{"formula": "Co_Al substitutional defect at the coincidence-site interface of NiAl(110) and cubic (3C) SiC(111) with Si termination", "case": "Γ = 1/1.16 atoms/nm², 10:14 interface supercell, twisted by 10.9°, SiC lattice strained 1.4% and -0.6%", "xc": "RPBE", "remark": "the same calculation in r2SCAN missed its lab check; an idealized interface, with no sites tried inside the SiC", "ΔW_sep per solute atom (Rice-Wang), solute on the NiAl fracture surface, negative for embrittlement [eV]": 0.28}
{"formula": "OH-covered amorphous HfO2 (6.7 nm⁻²) whose OH was then replaced by Br at 6.7 nm⁻²", "case": "recoil ejection of HfBr2 from the surface, outward normal recoil of the whole HfBr2 group, 2 Hf-O and 1 Hf-Br bonds to the surface, Hf 2.07 Å below the highest atom, 1.19 nm² cell at 0 K", "xc": "DFT (r2SCAN)", "remark": "not checked against measurements; a learned potential made the glass", "frozen-geometry removal energy E_rem of neutral HfBr2 [eV]": 11.63}